Computed values

According to DD-r²SCANH, Pb3CaGe2O8 (C2, no. 5) (under uniaxial strain of +1% in the [010] direction, other dimensions fixed) has a theoretical lowest direct bandgap of 4.906 eV.
At the HSE06@PBE level, ordered ZnS0.5Se0.5 (R3m, no. 160) (under 4.5 GPa) shows a theoretical lowest direct bandgap of 2.769 eV.
At the DSH level, C10H6O2 (P-1, no. 2) shows a theoretical lowest direct bandgap of 5.300 eV.
At the TASK level, Cu3K2RbP2 (R-3m, no. 166) shows a theoretical lowest direct bandgap of 1.901 eV.
According to HSE06@PBE, SnZnO2 (Pmmn, no. 59) has a theoretical lowest direct bandgap of 2.133 eV.
At the DFT-PBEsol level, ZnMgCd4Se4Te2 (Pmm2, no. 25) (under 3 GPa) shows a theoretical lowest direct bandgap of 0.770 eV.
According to revPBE0, AlGa5Sb3As3 (P3m1, no. 156) (remark: doubtful) has a theoretical lowest direct bandgap of 0.930 eV.
According to rev-vdW-DF2, Pt2HfS2Se4 (P3m1, no. 156) (remark: doubtful: the gap is so narrow that the bands may be crossed or inverted) has a theoretical lowest direct bandgap of 0.794 eV.